Calculated properties

1. W₂CoRu₅ [#139]: OFR2 mean atomic volume 13.6 A^3/atom
2. Pd₂Al [#139]: HSE06 mean atomic volume 14.3 A^3/atom